Computed values

| crystal | symmetry | method | remark | B/G ratio | speed of longitudinal sound waves [km/s] | shear wave velocity [km/s] | Debye-averaged speed of sound [km/s] | θ_Debye [K] | κ_L,min [W/(m·K)] |
|---|---|---|---|---|---|---|---|---|---|
| La2Cu4GaAl | P-3m1, no. 164 | DFT (r2SCAN) | metallic, and in good metals electrons carry most of the heat | 4.23 | 3.96 | 1.68 | 1.90 | 209 | 0.56 |